Computed values

At the HSE06+D3 level, GaBiS in C2/m shows an average bond length from S to its 3 closest atoms of 2.389 angstrom.
At the r²SCAN+rVV10 level, MnPtS4 in C2/m shows an average bond length from S to its 3 closest atoms of 2.371 angstrom.
According to HSE06, RbScSeS in Pc (2 + 2 superlattice) has an average bond length from S to its 3 closest atoms of 2.618 angstrom and an average bond length from Se to its 3 closest atoms of 2.746 angstrom.
According to HSE06+D3, In2H2SeS in P-1 (superlattice with a 2 + 2 repeat) has an average bond length from S to its 3 closest atoms of 2.537 angstrom.
At the r²SCAN+rVV10 level, Ge2STe in Pm shows an average bond length from S to its 3 closest atoms of 2.466 angstrom.
At the r²SCAN level, ordered Nb2Se1.5S1.5 in P-1 (superlattice with a 2 + 2 repeat) shows an average bond length from S to its 3 closest atoms of 2.475 angstrom.
At the r²SCAN+rVV10 level, HfTaTeSSe2 in Pm (superlattice with a 2 + 2 repeat) shows an average bond length from S to its 3 closest atoms of 2.522 angstrom and an average bond length from Te to its 3 closest atoms of 2.823 angstrom.
According to r²SCAN, Nb2S3 in P21/m (remark: doubtful: the cell's symmetry or starting geometry may have kept it from a lower structure) has an average bond length from S to its 3 closest atoms of 2.495 angstrom.
At the r²SCAN+rVV10 level, Pb2Sn2TeSSe2 in Cm (2 + 2 superlattice) shows an average bond length from S to its 3 closest atoms of 2.754 angstrom and an average bond length from Te to its 3 closest atoms of 3.017 angstrom.
At the r²SCAN+D3(BJ) level, ordered Zr0.5Ti0.5S2 in C2/m shows an average bond length from S to its 3 closest atoms of 2.492 angstrom.